Simulation summary

compound  space group  system  theory  remark  result
dissociative electron ionisation of isolated Zr(SiCl3)Cl3 to Zr(SiCl3)Cl2⁺ + Cl + 2e⁻ (cation rearranged)  -  -  r2SCAN-D4//ωB97X-D3(BJ)  not checked against measurements  thermochemical threshold Eth(0 K) 11.49 eV
CuAl  C2/m  (1 1 0) surface, outer planes as cut: Al/Cu/Cu/Cu at depths of 0.0/0.2/0.6/1.0 Å, axes: 12.1 × 4.1 × 6.9 Å  RPBE//rev-vdW-DF2  not checked against measurements  surface energy per unit area (at mid-range chemical potentials) 1.2 J/m²
vertical stack of monolayer PtSe2 (top) and polar monolayer CuInP2Se6 (bottom)  -  √3×√3 on 1×1 cells, rotated by 30°, the polar layer strained to fit, as the polar layer's dipole switches from away from PtSe2 to toward it  HSE06-D3(BJ) on r2SCAN+rVV10 geometries  not checked against measurements; probably too large, from the D3 term  area-normalized energy change -2.66 meV Å⁻²
a shorted capacitor of polar (Pca21) Hf0.5Zr0.5O2 (001) between W(110) electrodes  -  8 cation planes thick, ordered alloy, bcc W strained to fit the film, abrupt single-domain model, polarization counted from cubic fluorite, with 1/2 O removed for each outermost cation at its top interface, polarized toward the top interface  LDA on r2SCAN+rVV10 geometries  not checked against measurements; includes any change in the interface's reconstruction  O extraction energy from the stoichiometric interface (μO from O2 at 0 K, no correction applied) 4.97 eV per O removed
gas-phase dissociative ionization e⁻ + SeMe(SMe) → Se(SMe)⁺ + CH3 + 2 e⁻  -  -  CCSD(T)//ωB97X-D3(BJ)  not checked against measurements; spin-contaminated  thermochemical threshold Eth(0 K) 10.73 eV
the hcp Ru(0001) / L12 Ni3Si(111) junction  -  listed from the bottom up, matched at 13:4 surface cells, strained by up to 0.2%, each crystal's close-packed rows turned from the last one's by 14°  r2SCAN + Landauer transport  this method missed its lab check on sharp joins of pure metals; an idealized interface; it has moments that may be an artifact  area-specific resistance 3.51 fΩ m²; mean electron reflectance for upward incidence from the lower Ru 88.9 %; mean electron reflection probability for incidence from the upper Ni3Si 42.1 %; G/A (Landauer) 0.1867 ×10¹⁵ S/m²
Si0.5Ge0.5(100)-(2×1), with one F on each dimer atom  -  etch step (*Ge)(*GeF)(*Si)SiF + HF(g) → (*GeF)(*Si)SiF2 + *GeH (HF breaking the Si-Ge back bond), at the Si that starts bonded to F at 1.59, Si at 2.35, Ge at 2.39 and Ge at 2.47 Å, whose 2.39 Å bond breaks, 1.22 nm² cell  rev-vdW-DF2//r2SCAN+rVV10  r2SCAN+rVV10 missed its lab check on barriers; one random arrangement of the alloy  intrinsic activation barrier (referenced to the adsorbed reactants) 1.48 eV; relative TS energy (separated reactants = 0) 0.99 eV; reverse barrier 1.47 eV
one Sb atom on free-standing graphene with a N-substituted C monovacancy (3 N atoms replacing the rim atoms)  -  -  RPBE on r2SCAN+rVV10 geometries  the same calculation in r2SCAN+rVV10 missed its lab check  binding energy at the most stable site, relative to the free atom (positive = bound) 1.64 eV; energy at the top of the pass-through barrier, relative to the atom far from the sheet 2.76 eV; most favourable site energy, adatom on the perfect sheet taken as zero -1.73 eV; energy relative to an adatom on the pristine sheet at the transition state for passing through 2.67 eV
rhombohedral barium metatitanate  -  substitutional Ga on the Ba site (Ga(Ba))  DD-RSH-CAM  -  closest gallium–oxygen distance, charge state +1 1.89 Å; gallium displacement from the lattice site in the +1 charge state 1.34 Å; closest gallium–oxygen distance, charge state -1 2.44 Å; gallium displacement from the lattice site in the -1 charge state 0.37 Å
α-Al2O3 (surface orientation (0001), no adsorbates)  -  ordered monolayer of the thiol C10H5F17S (R-SH → RS* + H*, R = 1H,1H,2H,2H-perfluorodecyl, H* on a surface anion)  r2SCAN+rVV10 on rev-vdW-DF2 geometries  not checked against measurements; a small difference, which magnifies errors  differential reaction energy per molecule from 2.56 to 3.41 molecules/nm² (negative = favorable) -1.7 eV
SiCl4 adsorbed on monolayer MoSe2 (freestanding)  -  molecular adsorption, coverage 0.66 nm⁻²  r2SCAN+rVV10  -  smallest interatomic distance between non-bonded adsorbate Cl and surface Se atoms 3.83 Å; largest change in Si-Cl bond length on adsorption 0.002 Å
the aqueous equilibrium [Zn(H2O)6]²⁺ + C3H2O4²⁻ ⇌ [Zn(C3H2O4)(H2O)4] + 2 H2O  -  ligand, in any protonation state: malonate  LC-ωPBE-D3(BJ)/SMD//B3LYP-D4 with no outer waters  the same calculation in ωB97M-V/SMD missed its lab check; the method's mean absolute error on like measurements is 8.8 log units  lg K for complex formation at 25 °C 13.4
Ga(NH2OH)(H2O)5³⁺ (aq)  -  octahedral, singlet, ligand bound by 1 O on N, protonated at amine N; ligand, in any protonation state: hydroxylamine  ωB97M-V/SMD//B3LYP-D4 with 12 explicit outer waters  -  sum of IAO charges on the outer-shell water molecules 0.85 e
zinc-blende InP  F-43m  Cl on P's site, in its lowest form at each charge  hybrid DFT (HSE06)  -  shift of the defect formation energy on -1.5% hydrostatic volume change, q = +2, Fermi level pinned at the valence band maximum 103 meV; shift of the defect formation energy on +1.5% hydrostatic volume change, q = +2, Fermi level pinned at the valence band maximum -103 meV; change in defect formation energy at -2% biaxial strain in the (001) plane for charge state +2, with the Fermi level at the VBM 260 meV; change in defect formation energy at +2% biaxial strain in the (001) plane for charge state +2, with the Fermi level at the VBM 111 meV; formation energy change ΔE_form at the VBM for defect charge +2 (uniaxial stress ∥ [110], -1% strain) 132 meV; formation energy change ΔE_form at the VBM for defect charge +2 (uniaxial stress ∥ [110], +1% strain) 31 meV
Al0.75Sc0.25N in the layered hexagonal phase constrained flat, with anion-site O at 6.25% and compensating cation vacancies at 2.08% of cation sites  -  fully relaxed Al35Sc12N45O3 supercell, one special quasi-random structure  HSE06 on r2SCAN+rVV10 geometries  this method missed its lab check  calculated band-gap energy (counting any defect levels) 3.4 eV
gas-phase reaction Y(OtBu)3 → Y(OtBu)2 + OtBu  -  -  ωB97M-V//PBE0-D3(BJ)  not checked against measurements  bond dissociation energy at 298 K (as an enthalpy) 470.5 kJ/mol; Gibbs energy change on reaction at 298 K and 1 bar 422 kJ/mol; Gibbs energy change on reaction at 500 K and 1 bar 385 kJ/mol; Gibbs energy change on reaction at 700 K and 1 bar 348 kJ/mol